crystal & case & method & remark & length of the shortest adsorbate-to-surface F-Hf bond [angstrom] & length of the shortest adsorbate-to-surface B-O bond [angstrom] & shortest H-bond distance r(H···F), surface O-H donor [angstrom] & largest change in d(B–F) from the free to the adsorbed molecule [angstrom] \\
\hline
BF$_3$ adsorbed on OH-terminated amorphous HfO$_2$ (6.7 OH nm⁻²) & non-dissociative adsorption, θ = 0.84 nm⁻² & r²SCAN+rVV10 & one small patch, and a learned potential made the glass; a bond of the surface opens & 2.28 & 1.43 & 1.70 & 0.174 \\